Cu4Zr2Se3S3 (Cm) by AM05 → average volume per atom 19.8 Å³ per atom